Calculated properties

[PET-OMat-S (machine-learned potential)] trigonal Ni₂ZrP₂ (space group P-3m1): lowest optical phonon at the zone centre (negative if imaginary) = 133.5 cm⁻¹